First-principles data

half-Heusler BiNiY; r2SCAN; theoretical band gap: 0.31 eV
lithium aluminum iodide in P$\bar{4}$2c, no. 112; HSE06; theoretical band gap: 4.46 eV
NiV$_3$B$_3$ in Cmcm, no. 63; r2SCAN; theoretical band gap: 0.00 eV
Al$_2$Sr$_3$Ge$_3$ in P$\bar{6}$2m, no. 189; r2SCAN; theoretical band gap: 0.00 eV